Calculated properties

We ran HSE06 on a chromium-for-boron substitution in BN (space group F-43m) (charge -1, spin 2, about Cs symmetry, nucleus: B with 4 N at 1.50 to 1.58 Å, 2.61 Å from the atom with the most spin) and found that its e²qQ/h for ¹¹B is -0.53 MHz, its η is 0.38, its net spin within the atom's Voronoi cell is 0.026 electrons, its atomic s spin population ρs (PAW sphere) is 0.003 electrons and its atomic p spin population ρp (PAW sphere) is 0.006 electrons.